[GAM] MnCr₂SnO₆ in R3, No. 146, Bi_Mn, 1 in 4: total spin moment per cell = 9.999 μB, maximum atom-resolved spin moment = 4.509 μB
[LDA] PtAlO₄ in Pmmm, No. 47 (remark: doubtful: it includes the strain energy of another functional's geometry): ΔEf = -1.77 eV/atom
[r²SCAN] Ca₃Pt₂Rh₂Ge₄ in C2/m, No. 12, In_Ge (3-fold site), 1 in 12: DOS within ~0.4 eV of EF = 0.387 states/eV per atom
[r²SCAN+rVV10] AgInSe2 in R-3m, Mn substituting for Ag, 14.3% Mn (remark: doubtful: the moment doesn't fit the electron count, so bands are partly filled on this k-mesh): calculated E_LUMO − E_HOMO = 0.000 eV
[SOGGA11] ScAsS in P4/nmm, No. 129, neutral Vac_S, 48-atom cell, from the pure elements (remark: doubtful: it includes the strain energy of another functional's geometry): energy of formation = 3.00 eV
[SCAN+rVV10] alpha-Zn₃V₂O₈, Pt_V, 1 in 4: total spin moment per cell = 1 μB, maximum atom-resolved spin moment = 0.444 μB
[r²SCAN] Ca₃MgS₂O₂ in Cmmm, No. 65: Debye temperature from elastic constants = 546.6 K
[r²SCAN] Ca₂LaTaO₆ in C2/m, No. 12, (0 1 0) surface, 11.7 Å film: surface energy = 0.99 J m-2
[GGA-PBEsol] AgCu15Al4 in P4/mmm: ΔEf = -0.14 eV/atom
[vdW-DF3-opt1] Sr₂CaIr in Pnma, No. 62, (0 1 0) surface, 9.7 Å film (remark: doubtful: the k-mesh, or the interpolation on it, may be too coarse): work function Φ = 2.74 eV
[r²SCAN] Ca₄La in R3̄m, No. 166, (112̄0) surface, 3.8 Å film: DOS within ~0.2 eV of EF = 1.716 states/eV per atom
[r²SCAN+rVV10] Sr₂CrNbO₆ in C2/m, No. 12, neutral Vac_O (5-fold site), 30-atom cell (remark: not the ground state): total spin moment per cell = 9 μB, maximum atom-resolved spin moment = 2.792 μB
[AM05] Nb2Au, (100) film, about 8 Å thick, with Ta for the outermost Nb: calculated bandgap energy = 0.00 eV
[r²SCAN] In₅GaP₄Sb₂ in Pm, No. 6, Al_In (site 1 of 5), 1 in 10: energy of substitution = -0.45 eV
[HSE06] Sr₂ScNbO₆ in C2/m, No. 12, neutral Oᵢ, 30-atom cell: calculated widest DOS gap near the Fermi level EF = 4.542 eV, calculated E_LUMO − E_HOMO = 4.542 eV
[rVV10] TaW₂MoSe₈ in P6̄m2, No. 187: DOS within ~0.4 eV of EF = 0.236 states/eV per atom
[r²SCAN] Y₂ScZn in P4mm, No. 99, Lu_Y (next to 1 Sc, 8 Y and 4 Zn), 1 in 16: energy of substitution = 0.02 eV
[LDA] La₆Sb₃As₂Te in C2/m, No. 12: DOS within ~0.4 eV of EF = 0.246 states/eV per atom
[TPSS] LaHO₂ in P2₁/m, No. 11: average volume per atom = 13.5 A^3/atom
[r²SCAN] MgAl₂O₄ in Cmcm, No. 63: ΔEf = -3.22 eV/atom; vs measured: MgAl2O4 (Fd-3m): formation enthalpy = -2299.9 kJ/mol (298 K)
[rev-vdW-DF2] In₂GaAs₃ in Cmc2₁, No. 36, (1 0 0) surface, 12.3 Å film: electron affinity (EA) = 4.19 eV
[r²SCAN] Pt2Ag3 in I4/mmm: average volume per atom = 16.3 A^3/atom
[LDA] SnAsTe3 in R3m, sheet, 1 layer (remark: doubtful: it includes the strain energy of another functional's geometry): ΔEf = -0.03 eV/atom
[rev-vdW-DF2] RbHg₂InTe₄ in I222, No. 23, (0 1 0) surface, 8.8 Å film: valence band maximum below the vacuum level = 5.47 eV